When YScO3 (perovskite, Pnma) is measured, the density is 4.931 g/cm³ (from unit-cell volume). We ran DFT-r2SCAN on YScO3 [P6_3/mmc] and found that its mass density is 4.47 g/cm^3 and its cohesive energy per atom is 7.17 eV/atom.

When LiLuScTaO6 [Pc] is calculated with DFT-r2SCAN, the mass density is 6.87 g/cm^3, the energy relative to competing phases is 17 meV atom⁻¹ and the cohesive energy per atom is 6.90 eV/atom.

When Mn4CoGa [P4_2/mmc] is calculated with DFT-r2SCAN, the mass density is 7.16 g/cm^3, the energy relative to competing phases is -3 meV atom⁻¹, the cohesive energy per atom is 3.63 eV/atom and the DOS at the Fermi level is 0.38 per eV per atom.

We ran DFT-r2SCAN on NbV6W2 [P-3m1] and found that its mass density is 9.74 g/cm^3, its energy relative to competing phases is 61 meV atom⁻¹, its cohesive energy per atom is 5.61 eV/atom and its DOS at the Fermi level is 0.89 per eV per atom.